At the GGA-PBE level, CuAg4Al [#6] shows a mean distance from Ag to its 12 nearest neighbours of 2.866 Å.
At the AM05 level, a (001)-oriented surface of moganite (silica) (t_film = 13.7 Å) shows an ionization energy of 6.7 eV. In experiments on SiO2 (amorphous), the ionisation energy is 9.4 eV.
According to GGA-PBEsol, CaIn2 [P63/mmc] (under -2.4% of biaxial strain in the (0001) plane) has a density of states within about 0.4 eV of the Fermi level of 0.171 states/eV per atom.
According to GGA-PBE, neutral boron in an interstitial position (B_{i}) in fct iron platinum (biaxially strained by +1.6% in the (001) plane, cell of 32 atoms) has a density of states within about 0.4 eV of the Fermi level of 0.779 states/eV per atom, a spin polarisation near the Fermi level of -54.34 % and a net spin moment of the cell of 52.93 μB.